Simulation summary

CSi2 [Cm]; DFT (r2SCAN); density of electronic states g(E) within roughly 0.4 eV on either side of the Fermi level 0.101 states/eV per atom
CuMg3Pt2Y3 [P31m]; hybrid DFT (HSE06); density of electronic states g(E) within roughly 0.4 eV on either side of the Fermi level 0.588 states/eV per atom
Ge13SiSn2 [Cm]; AM05; density of electronic states g(E) within roughly 0.4 eV on either side of the Fermi level 0.051 states/eV per atom
AsPdY [P4/nmm]; DFT-PBEsol; density of electronic states g(E) within roughly 0.4 eV on either side of the Fermi level 0.170 states/eV per atom
Sc5Se5Te [P-1], point defect Br(Se) (site 3 of 3), 1 out of 15; r2SCAN-L; density of electronic states g(E) within roughly 0.4 eV on either side of the Fermi level 0.539 states/eV per atom
Fe3LiO12Sr4 [Im-3m], point defect V(O)^{0} (next to 2 Fe), 40 atoms per supercell; DFT (LDA); density of electronic states g(E) within roughly 0.4 eV on either side of the Fermi level 0.301 states/eV per atom; spin polarisation in the vicinity of the Fermi level 35.59 %; maximum atom-resolved spin moment 2.552 Bohr magnetons
Au2GaZr [Fm-3m]; TM; density of electronic states g(E) within roughly 0.4 eV on either side of the Fermi level 0.361 states/eV per atom
Cu2HgS2SnTe2 [C2]; r2SCAN+SOC (remark: doubtful: the average over energy may be far from the value at the Fermi level itself, and can even change the other way); density of electronic states g(E) within roughly 0.4 eV on either side of the Fermi level 0.113 states/eV per atom
BLa2NiPd4Pt [I4mm]; DFT-PBEsol; density of electronic states g(E) within roughly 0.4 eV on either side of the Fermi level 0.380 states/eV per atom; ΔE_mix vs. I4/mmm La2Pt2Pd4B and I4/mmm La2Ni2Pd4B 3.310 meV per atom
AgLa4Zn3 [P4/mmm], point defect Mg(Ag), 1 out of 4; EV93; density of electronic states g(E) within roughly 0.4 eV on either side of the Fermi level 0.972 states/eV per atom
CNb [P-6m2]; OFR2; density of electronic states g(E) within roughly 0.4 eV on either side of the Fermi level 0.764 states/eV per atom
Ge3Sn [R3m]; r2SCAN+rVV10; density of electronic states g(E) within roughly 0.4 eV on either side of the Fermi level 0.056 states/eV per atom
La2Fe2GeSi [P4mm]; hybrid DFT (HSE06); density of electronic states g(E) within roughly 0.4 eV on either side of the Fermi level 0.642 states/eV per atom
AsGe3LaRh6 [P-6m2]; DFT (r2SCAN); density of electronic states g(E) within roughly 0.4 eV on either side of the Fermi level 0.380 states/eV per atom
Ge2SnSiC6 [Cm]; DFT (r2SCAN); density of electronic states g(E) within roughly 0.4 eV on either side of the Fermi level 0.180 states/eV per atom
Co3Mo4 [Cmmm]; DFT (LDA); density of electronic states g(E) within roughly 0.4 eV on either side of the Fermi level 1.119 states/eV per atom
AuPt9V2 [P4/mmm], point defect Vac(Pt)^{0} (site 3 of 4), 24 atoms per supercell; DFT (r2SCAN); density of electronic states g(E) within roughly 0.4 eV on either side of the Fermi level 0.826 states/eV per atom; spin polarisation in the vicinity of the Fermi level 11.87 %; maximum atom-resolved spin moment 1.435 Bohr magnetons
A15 V3Pt [Pm-3n], Nb substituting for V, 1 in 24; hybrid DFT (HSE06); density of electronic states g(E) within roughly 0.4 eV on either side of the Fermi level 0.786 states/eV per atom
Ga2Hf2Pt [C2/m], point defect Zr(Hf) (10-fold site), 1 out of 12; hybrid DFT (HSE06); density of electronic states g(E) within roughly 0.4 eV on either side of the Fermi level 0.497 states/eV per atom
1T-NbS2, point defect Mg(Nb), 25% Mg doping; GFN1-xTB (tight binding) (remark: doubtful: it relaxed to a cell whose proportions differ from the given one's by over 8%); density of electronic states g(E) within roughly 0.4 eV on either side of the Fermi level 0.842 states/eV per atom
Cu2Fe2Ni2Pd [P-1]; HISS; density of electronic states g(E) within roughly 0.4 eV on either side of the Fermi level 0.257 states/eV per atom; spin polarisation in the vicinity of the Fermi level -22.79 %; maximum atom-resolved spin moment 3.414 Bohr magnetons
Ge2SnYb2 [P4/mbm], point defect Ge(Sn)^{0}, 30 atoms per supercell; DFT-PBEsol (remark: doubtful: the average over energy may be far from the value at the Fermi level itself, and can even change the other way); density of electronic states g(E) within roughly 0.4 eV on either side of the Fermi level 4.203 states/eV per atom
AlCu2Hf [P63/mmc]; r2SCAN+SOC; density of electronic states g(E) within roughly 0.4 eV on either side of the Fermi level 0.335 states/eV per atom
AlCSc2Zr [P4/mmm]; DFT-PBEsol; density of electronic states g(E) within roughly 0.4 eV on either side of the Fermi level 0.407 states/eV per atom; G_VRH 93.91 GPa; polycrystalline Young's modulus (Hill) 223.3 GPa; C11 255.5 GPa; C12 42.83 GPa; C13 45.49 GPa